Calculated properties

When monoclinic K<sub>2</sub>FeP<sub>2</sub>O<sub>6</sub> [C2/m, #12] is calculated with r2SCAN+U, the formation energy is -2.29 eV per atom.
We ran r2SCAN+U on monoclinic Ag<sub>2</sub>Ni<sub>2</sub>SbO<sub>6</sub> [C2/m, #12] and found that its formation energy is -1.04 eV per atom.
When orthorhombic EuBe<sub>2</sub>(BO<sub>3</sub>)<sub>2</sub> [Fddd, #70] is calculated with r2SCAN meta-GGA, the formation energy is -2.90 eV per atom.
When orthorhombic FrCeCuS<sub>3</sub> [Cmcm, #63] is calculated with r2SCAN+rVV10, the formation energy is -1.60 eV per atom.